Simulation summary

Q: What does ωB97X-D3(BJ) give for gas-phase abstraction from RhH(CO)4 by atomic fluorine to form Rh(CO)4 and HF?
A: The Hirshfeld atomic charge of rhodium in product 1 is 0.12 e, the length of the newly formed F–H bond in the second product is 0.93 angstrom, the F-H Mayer BO (bond formed, product 2) is 0.97 and the charge on the fluorine centre in the second product by Hirshfeld partitioning is -0.22 e.